Calculated properties

orthorhombic NbW (No. 38) was studied in PBEsol, where its ρ(300 K) equals 5 uOhm cm.